Calculated properties

Compound, System, Functional, Remark, Result
one Cl atom filling a single Si vacancy in the uppermost plane of the Co/Si-terminated CoSi (100) facet, Cl does not stay on-site when relaxed, BEEF-vdW on rescaled rev-vdW-DF2 geometries, "the same calculation in rev-vdW-DF2 missed its lab check on pure metals; reference state: run without spin, though it may be magnetic", energy of the impurity at this site relative to the same kind of site 4.4 Å deep (negative means more stable here) -4.71 eV
amorphous In-Ga-Zn oxide (In:Ga:Zn = 2:3:1), "O atom (bonded to 2 In, 1 Ga and 1 Zn at 2.00 to 2.32 Å), defect-free, quenched sample 2", DFT-r2SCAN, such values missed their lab check; a learned potential made the glass, NQCC C_Q for ¹⁷O -2.93 MHz; quadrupole asymmetry parameter η 0.24